* amorphous oxide of In and Ga in the atomic ratio 3:1, Ga atom (neighbours O at 1.82, 1.83, 1.83 and 1.94 Å; nearest metal In at 3.06 Å; 3.17 Å from the defect) at interstitial H (charge +1; as a hydroxyl; nearest metals Ga at 2.5 Å, In at 2.5 Å, Ga at 2.7 Å, In at 2.7 Å and Ga at 3.0 Å): r2SCAN ΔSCF (remark: not checked against measurements; a learned potential made the glass; includes a lasting rearrangement of the glass; without the cell's charged background, about 0.2 eV higher per unit of positive charge) ΔBE(Ga 2p) relative to the Ga mean in the defect-free film 0.09 eV
* cubic Sc<sub>2</sub>O<sub>3</sub> in Ia-3, #206, vacancy-assisted diffusion of substitutional Zn on Sc sites, path: the lowest for long-range travel, charge -4: r2SCAN (remark: the pair may not be bound; a rival form or path lies close; not checked against measurements) lowest eigenvalue of the saddle-point elastic dipole tensor relative to the orientation-averaged ground state (positive for lattice expansion) -7.4 eV, intermediate principal component of the activation elastic dipole, saddle point minus orientation-averaged ground state (positive if it expands the crystal) 2.5 eV, largest principal value of the saddle-point elastic dipole tensor relative to the orientationally averaged ground-state dipole tensor (positive for lattice expansion) 8.9 eV